MnCo₇ (P4/mmm) / PBEsol+DMFT / largest screened d-shell local moment in the paramagnetic phase: 1.781 μ_B / largest instantaneous d-shell magnetic moment: 2.642 μ_B
MnAu₅Cu₂ (Pbam) / DFT-PBEsol / average DOS within approximately ±0.4 eV of the Fermi level: 0.362 states/eV per atom / spin polarisation near the Fermi level: -22.67 % / highest spin magnetic moment among all atomic sites: 3.906 μ_B
BiAlB₂O₆ (C2) / DFT-PBEsol / a-axis lattice constant: 7.281 Å / lattice constant b: 5.796 Å / c lattice constant: 6.993 Å
GeTiTe3 (R-3) / r²SCAN+D3(BJ) (remark: doubtful) / formation energy: -0.5 eV per atom
WCo₃ (I4/mmm), (100) surface plane, slab thickness = 7.1 Å / DFT-r2SCAN (remark: doubtful) / average DOS within approximately ±0.2 eV of the Fermi level: 0.664 states/eV per atom / spin polarisation near the Fermi level: -30.55 % / highest spin magnetic moment among all atomic sites: 1.939 μ_B
Hf₂Mn₃Ga (R-3m), Sc-on-Hf substitution, 1-in-8 replacement / DFT-HSE06 / substitution energy: 0.2 eV
Ca₂Ag, (10-10) surface slab, thickness t ≈ 7 Å / DFT-PBEsol / electron work function: 2.8 eV
NiAs-type TiS, Br-on-S substitution, 1-in-18 replacement / r²SCAN+SOC / substitution energy: 2.3 eV